formula & symmetry & theory & result \\
\hline
Y-Pd-Sn compound Y$_{2}$PdSn$_{3}$ & Cm & DFT (r2SCAN) & incompressibility 78 GPa \\
thallium ruthenium vanadium oxide (TlRuV$_{2}$O$_{8}$) & C2/m & hybrid DFT (HSE06) & calculated minimum vertical gap between the valence and conduction bands 1.95 eV \\
potassium cobalt oxide (K$_{8}$Co$_{3}$O$_{8}$) & C2/m & r2SCAN+U & electron density-of-states effective mass 11 mₑ; 300 K effective density of conduction-band states N$_{C}$ 9.1e+20 cm^-3; spacing of the two lowest conduction bands in the spin channel of the CBM 0.24 eV; separation between E$_{c}$↑ and E$_{c}$↓ 0.55 eV; effective mass (holes) 27 mₑ; m*$_{DOS}$,h 16 mₑ \\
cesium iron chloride (Cs$_{3}$Fe$_{2}$Cl$_{9}$) & P6$_{3}$/mmc & r2SCAN+U+rVV10 & dE_g/dP -60.8 meV/GPa; calculated band gap volume deformation potential 1.02 eV; calculated hydrostatic deformation potential of the lowest direct gap (dE/d ln V) 1.02 eV; d ln M/d ln V 0.02; bulk modulus −V(∂P/∂V) 16.7 GPa \\
thallium uranium bromide (TlUBr$_{6}$) & Cc & r2SCAN+rVV10 shifted to the HSE06 gap & E$_{onset}$ (direct absorption, α = 1/μm) 3.34 eV; calculated absorption onset relative to the band gap 0.58 eV; E$_{onset}$ (direct absorption, α = 10/μm) 3.51 eV; absorption coefficient at 589 nm from direct transitions 0.00 per μm; ideal PCE at 0.5 μm absorber thickness (direct transitions only) 2.0 % \\
vanadium silicide (V$_{6}$Si$_{5}$) & Ibam & DFT (r2SCAN) & imaginary dielectric function ε$_{2}$ (interband only) at 3 eV 13; imaginary dielectric function ε$_{2}$ (interband only) at 5 eV 9.1 \\
F$_{7}$GeYb & P2$_{1}$ & DFT (r2SCAN) & absolute local spin moment on Yb including SOC 0.89 μB; total spin mag. moment incl. SO coupling 0.91 μB per formula unit \\
YPt2Sn2 & P4/nmm & DFT (r2SCAN) & reflectivity at 450 nm 42 %; reflectivity at 550 nm 45 %; reflectivity at 633 nm 57 %; reflectivity at 650 nm 58 % \\
Pd-Ga compound Pd$_{7}$Ga$_{3}$ & C2/m & DFT (r2SCAN) & ρλ product along the least favorable axis 32.0 ×10⁻¹⁶ Ω m² \\
strontium manganese gallium oxide (Sr$_{2}$MnGaO$_{5}$) & Fmmm & r2SCAN+U & modulus of elasticity in shear 60.3 GPa; tensile modulus 155 GPa; Poisson ratio 0.29; mass per unit volume 5.23 g/cm3; bulk modulus −V(∂P/∂V) 121 GPa; elastic anisotropy index Aᵁ 0.18 \\
C10H12AgF4N2NbO3 & Cmme & hybrid DFT (HSE06) & calculated VBM–CBM gap 3.19 eV \\
La3Ni4Ga2 & C2/m & DFT (r2SCAN) & n(Ga 4s) per atom summed over filled states 1.2; E$_{F}$-referenced center of mass of the occupied Ga 4s partial DOS -6.90 eV; n(Ga 4p) per atom summed over filled states 2.4; E$_{F}$-referenced center of mass of the occupied Ga 4p partial DOS -2.55 eV \\